Calculated properties

Within DFT-r2SCAN, Pt-doped Σ3 (111)[1-10] symmetric tilt grain boundary of fcc Cu (most stable site, one solute atom per 0.66 nm²) is found to have a shortest Pt-Cu distance from the solute of 2.57 Å, a Bader charge of the Pt solute of -0.74 e and a Voronoi volume of the Pt solute of 12.1 Å³.
Within DFT-r2SCAN, Pt segregant at the N-terminated Cu(111)/TiN(111) coincidence interface (most stable site, one solute atom per 0.66 nm², matched at 4:3 surface cells, rotated by 30°, TiN strained by -2.4% and -2.4%) (remark: an idealized interface, with no sites tried inside the TiN) is found to have a shortest Pt-Cu distance from the solute of 2.57 Å, a Bader charge of the Pt solute of -0.73 e, a Hirshfeld magnetic moment of the Pt solute of 0.00 μB and a Voronoi volume of the Pt solute of 12.2 Å³.